crystal & system & method & mean Bader charge of Al [e] & mean Bader charge of Ca [e] & mean Bader charge of Ti [e] & mean Bader charge of N [e] \\
\hline
planar-constrained hexagonal h-AlN with 16.7% of the cations replaced by Ca and 16.7% by Ti & epitaxially strained to the (0001) plane of the wurtzite phase at -2% biaxial strain, single Al$_{32}$Ca$_{8}$Ti$_{8}$N$_{48}$ SQS & r2SCAN+rVV10 & 2.51 & 1.36 & 2.02 & -2.23 \\